LAK run on Heusler Cu2TiIn, r2SCAN-relaxed structure finished: ballistic conductance per unit area across the (001) plane = 0.561 ×10¹⁵ S/m², ballistic conductance per unit area across the (110) plane = 0.596 ×10¹⁵ S/m², ballistic conductance per unit area across the (111) plane = 0.638 ×10¹⁵ S/m²
PBEsol run on an SnS-type monolayer of GeSe, at -2% biaxial strain, relaxed from a polar start (remark: not checked against measurements) finished: 2D normal stress along the armchair axis (tension positive, compression negative) = -1.36 N/m, 2D normal stress along the zigzag axis (tension positive, compression negative) = -1.88 N/m
r2SCAN run on amorphous multicomponent oxide with In, Ga and Zn cations in a mole ratio of 4:2:3, O atom (bonded to 2 In and 1 Ga; to 1 In, 1 Ga and 1 Zn without the defect; 1.60 Å from the defect) at interstitial H (charge -1; as a hydroxyl; nearest metals In at 2.3 Å, In at 2.5 Å, Zn at 2.5 Å, In at 2.6 Å and In at 2.8 Å) (remark: such values missed their lab check; a learned potential made the glass; metals trap two of the electrons, and in HSE06 such forms are almost never as stable as charge +1; the sign means little, as η is near 1) finished: C_Q(¹⁷O) = -3.44 MHz, asymmetry η_Q of the quadrupole coupling tensor = 0.91
DD-PBE0 on r2SCAN+rVV10 geometries run on rutile TiO2 with 2 La for Ti and 1 O vacancy in 8 formula units, lowest arrangement found, (001) film at -2% biaxial strain, space group P1 (remark: not checked against measurements; the rutile cell is partly reconstructed) finished: calculated E_gap = 4.6 eV